Simulation summary

With PBE0@PBE, we obtain for NaYF4 (R-3m) (at 7.5 GPa) a computed smallest direct gap of 10.46 eV.

With DFT-PBE, we obtain for LiAsF6 (R-3) (-1% [11-20] uniaxial strain) a computed smallest direct gap of 5.106 eV.

Calculations on W4S5Se3 (P3m1) ((0001) biaxial strain, ε∥ = -1.5%, ε⊥ = 0) with DFT (LDA) yield a computed smallest direct gap of 1.220 eV.

Calculations on WMo3S8 (P-6m2) (+2% (0001) biaxial strain) with HSE06@PBE yield a computed smallest direct gap of 1.884 eV.

Calculations on W2Mo2S3Se5 (Pm) (-1.2% biaxial strain in the (001) plane) with HSE06@PBE yield a computed smallest direct gap of 1.501 eV.

Calculations on Mg2CdZnS4 (I-42m) with HSE06@PBE yield a computed smallest direct gap of 3.278 eV.

With DFT-PBEsol, we obtain for SnGeO4 (I41md) ((001) biaxial strain, ε∥ = +3%, ε⊥ = 0) a computed smallest direct gap of 0.631 eV.

With DFT-PBE, we obtain for HfGe2SiO8 (C2) a computed smallest direct gap of 4.157 eV.